Computed values

r2SCAN+SOC predicts that Mg7CdGe4O16 (Cmm2) (close pair) (remark: doubtful: it includes the strain energy of another functional's geometry) has a pair association energy (negative favors association) of -0.095 eV.
PBEsol+D3(BJ) predicts that triclinic Hg₂Sb₁₂Se₇Te₁₄ (P1) (close dopant pair) (remark: doubtful: it includes the strain energy of another functional's geometry) has a pair association energy (negative favors association) of -0.074 eV.
r2SCAN+SOC gives orthorhombic PbAl₁₁Ru₂ (Imm2) (close dopant pair) (remark: doubtful: it includes the strain energy of another functional's geometry) a pair association energy (negative favors association) of 0.214 eV.
MACE-MPA-0 (machine-learned potential) gives triclinic Zr₁₅C₁₀N₂O₃ (P1̄) (dopants on mutually distant sites) a pair association energy (negative favors association) of -0.021 eV.
r2SCAN+SOC predicts that monoclinic Ga₂Ag₂Mg₂Se₅I (Cc) (dopants on mutually distant sites) (remark: doubtful: it includes the strain energy of another functional's geometry) has a pair association energy (negative favors association) of -0.025 eV.
GFN1-xTB (tight binding) gives trigonal Si₃₅C₃₃O₂ (P3) (dopants on mutually distant sites) (remark: doubtful: it includes the strain energy of another functional's geometry) a pair association energy (negative favors association) of 0.946 eV.
MACE-MPA-0+D3(BJ) (machine-learned potential) gives triclinic Al₇In₄GeP₁₂ (P1) (pair arrangement: intermediate) a pair association energy (negative favors association) of 0.126 eV.
PBEsol gives monoclinic AgNb₆BaO₉ (Cm) (close dopant pair) (remark: doubtful: the reference from which the result counts may be unsound) a pair association energy (negative favors association) of -0.356 eV.
PBEsol predicts that monoclinic Mg₆PSe₅ (Cm) (close dopant pair) (remark: doubtful) has a pair association energy (negative favors association) of -1.690 eV.
HSE06 predicts that monoclinic Zn₄Cd₂Be₆Te₁₁Br (Cm) (pair arrangement: intermediate) (remark: doubtful: it includes the strain energy of another functional's geometry) has a pair association energy (negative favors association) of -1.315 eV.
CHGNet 0.3.0 (machine-learned potential) gives orthorhombic PdCu₇Sr₈ (Pmm2) (pair arrangement: intermediate) a pair association energy (negative favors association) of 0.036 eV.
HSE06 gives monoclinic In₂Cu₇FeMg₂ (P2₁) (pair arrangement: intermediate) (remark: doubtful: it includes the strain energy of another functional's geometry) a pair association energy (negative favors association) of -0.045 eV.